compound & symmetry & case & experimental value & functional & remark & vacuum work function [eV] \\
\hline
TaSnS₃Se & Pm & two-dimensional (2D) nanosheet, 2 layers & - & PBE & - & 5.4 \\
TaWGe₂Si₂ & Amm2 & (010) facet, 4.6 Å film & - & LDA & - & 4.8 \\
natroxalate (NaCO₂) & - & (001) facet, 15.6 Å film & - & r²SCAN+rVV10 & - & 4.6 \\
Ni₂TlS₂ & I4/mmm & (101) facet, 10.7 Å film & - & LDA & - & 4.8 \\
dimolybdenum carbide & P-3m1 & (11-20) facet, 7.7 Å film & Mo2C (phase not stated): work function 4.74 eV & PBE & - & 4.0 \\
ordered Hf₀.₅Zr₀.₅N & P-6m2 & (11-20) facet, 9.4 Å film & - & PBE & - & 3.7 \\
Ti5NbN6 & C2/m & (100) surface, 4.5 Å film & - & PBEsol & - & 3.3 \\
In & Im-3m & (111) surface, 14.3 Å film & In (I4/mmm): work function 4.2 eV (clean surface in vacuum) & PBE+D3(BJ) & - & 4.0 \\
ordered WGe₀.₅Si₁.₅ & Cmmm & (010) facet, 7.9 Å film & - & PBE & - & 4.4 \\
Zr₃WRu₂Si₃ & Amm2 & (010) facet, 11.8 Å film & - & PBE & - & 4.0 \\
CsLaCdN₂ & Cmc2₁ & (100) facet, 5.6 Å film & - & PBE & - & 1.4 \\
TiSnSSe₃ & Pm & two-dimensional (2D) nanosheet, 2 layers & - & LDA & doubtful & 6.1 \\
MoSn₂ & P6₂22 & (0001) facet, 7.4 Å film & - & PBEsol & - & 4.3 \\
body-centered cubic potassium & - & (110) facet, 11.2 Å film & work function 2.39 eV (single crystal, (110) face) & WC & - & 2.4 \\
ordered GaTe₀.₅Se₀.₅ & - & neutral gallium vacancy defect (next to 1 Ga and 3 Te) in a sheet, 36-atom cell & - & PBEsol & doubtful & 4.9 \\
Li₂AgCd & - & (110)-oriented film, about 9 Å thick, with Cu for the outermost Ag & - & PBEsol & - & 3.7 \\